When the LaPd$_5$Ag$_2$(100) surface (I4/mmm) (4.2 Å film) is calculated with r2SCAN meta-GGA, the surface energy γ is 1.3 J m⁻².
When the (110) surface of Ti3Cu2 (I4/mmm) (8.7 Å film) is calculated with HISS (remark: doubtful: it includes the strain energy of another functional's geometry), the surface energy γ is 1.9 J m⁻².
We ran r2SCAN+rVV10 on the arsenopyrite-type FeAsSe(001) surface (10.8 Å film) (remark: doubtful: it includes the strain energy of another functional's geometry) and found that its surface energy γ is 1.1 J m⁻².
When the ScPtGa(010) surface (Pnma) (8.7 Å film) is calculated with HISS+SOC (remark: doubtful: it includes the strain energy of another functional's geometry), the surface energy γ is 1.8 J m⁻².
When the TiRhAs(10-10) surface (P-62m) (11.1 Å film) is calculated with DFT (PBEsol), the surface energy γ is 2.2 J m⁻².
We ran HISS on the Gd2S3-type scandium(III) oxide(100) surface (8.4 Å film) (remark: doubtful: it includes the strain energy of another functional's geometry) and found that its surface energy γ is 0.8 J m⁻².
When the PuRu$_2$Si$_2$(100) surface (I4/mmm) (8.2 Å film) is calculated with DFT (PBEsol), the surface energy γ is 2.3 J m⁻².
We ran DFT (PBEsol) on the (11-20) surface of Cu4Al3 (R3m) (4.1 Å film) and found that its surface energy γ is 1.5 J m⁻².
We ran DFT (PBEsol) on the CaMgLa$_2$(110) surface (P4mm) (5.2 Å film) and found that its surface energy γ is 0.7 J m⁻².
When the NaCaCoH$_6$(110) surface (F-43m) (9.8 Å film) is calculated with SevenNet-0 (machine-learned potential), the surface energy γ is 0.4 J m⁻².
When the MgRh$_2$Al(110) surface (P4/mmm) (4.2 Å film) is calculated with r2SCAN meta-GGA, the surface energy γ is 2.0 J m⁻².
When the Ti$_2$As(001) surface (I4/mmm) (7.0 Å film) is calculated with BEEF-vdW, the surface energy γ is 1.6 J m⁻².
We ran PET-OMAD-S (machine-learned potential) on the La$_6$GeSe$_5$(010) surface (C2/m) (6.4 Å film) and found that its surface energy γ is 0.7 J m⁻².
We ran DFT-LDA on the SrAl$_2$H$_2$(11-20) surface (P-3m1) (13.5 Å film) (remark: doubtful: it includes the strain energy of another functional's geometry) and found that its surface energy γ is 1.2 J m⁻².
When the BaIrNiAs$_2$(100) surface (I-4m2) (10.0 Å film) is calculated with r2SCAN meta-GGA, the surface energy γ is 0.7 J m⁻².
We ran r2SCAN+SOC on the (110) surface of Y2CuTe (Cmcm) (7.9 Å film) (remark: doubtful: it includes the strain energy of another functional's geometry) and found that its surface energy γ is 1.1 J m⁻².
When the (10-10) surface of Ti3Mo3Ge2Si (P-62m) (12.0 Å film) is calculated with r2SCAN+SOC (remark: doubtful: it includes the strain energy of another functional's geometry), the surface energy γ is 2.2 J m⁻².
In experiments on ZrO2 (amorphous), the mean surface energy is 0.7 J/m² (surface enthalpy, derived from experimental data). We ran HSE06 hybrid DFT on the antipolar orthorhombic zirconium oxide(010) surface (5.0 Å film) and found that its surface energy γ is 1.6 J m⁻².
We ran DFT (PBEsol) on the Mg$_2$ZrTi(110) surface (P4mm) (8.4 Å film) and found that its surface energy γ is 1.3 J m⁻².
When the (110) surface of TiRhCuSn (F-43m) (8.8 Å film) is calculated with optB88-vdW (remark: doubtful: it includes the strain energy of another functional's geometry), the surface energy γ is 1.2 J m⁻².
We ran r2SCAN+SOC on the HfZrCN(100) surface (I-4m2) (9.2 Å film) (remark: doubtful: it includes the strain energy of another functional's geometry) and found that its surface energy γ is 1.6 J m⁻².
When the (001) surface of Rh8Co (I4/mmm) (3.7 Å film) is calculated with SevenNet-0 (machine-learned potential) (remark: not the ground state), the surface energy γ is 1.6 J m⁻².
We ran DFT (PBEsol) on the SnGeSSe(100) surface (Pmmn) (6.0 Å film) and found that its surface energy γ is 0.6 J m⁻².
We ran DFT (PBEsol) on the Cd$_2$SnGeAs$_4$(100) surface (I-42m) (11.8 Å film) and found that its surface energy γ is 0.6 J m⁻².
When the BaPd$_2$Sn$_2$(100) surface (P4/nmm) (4.7 Å film) is calculated with r2SCAN meta-GGA, the surface energy γ is 0.7 J m⁻².
When the VPd(110) surface (Pnma) (3.9 Å film) is calculated with r2SCAN meta-GGA (remark: doubtful: the cells may be in different spin or electronic states, so their differences needn't come from the stated change), the surface energy γ is 2.0 J m⁻².
We ran PET-MAD-S 1.6 (machine-learned potential) on the cesium tetrabromogallate(100) surface (Pnma) (6.1 Å film) and found that its surface energy γ is 0.1 J m⁻².
We ran SevenNet-0 (machine-learned potential) on the Ga$_5$P$_4$Sb(010) surface (Cm) (3.9 Å film) and found that its surface energy γ is 0.5 J m⁻².
We ran MACE-MPA-0 (machine-learned potential) on the SrLaCu$_2$Sb$_2$(11-20) surface (P-3m1) (8.8 Å film) and found that its surface energy γ is 0.8 J m⁻².
When the Sr$_2$Ag$_2$In(010) surface (C2/c) (9.1 Å film) is calculated with DFT-LDA, the surface energy γ is 1.0 J m⁻².
When the (110) surface of MgLa2 (P4/mmm) (10.6 Å film) is calculated with r2SCAN+SOC (remark: doubtful: it includes the strain energy of another functional's geometry), the surface energy γ is 0.8 J m⁻².
We ran HSE03 on the (110) surface of BaBiBO4 (C2/m) (9.5 Å film) (remark: doubtful: it includes the strain energy of another functional's geometry) and found that its surface energy γ is 0.6 J m⁻².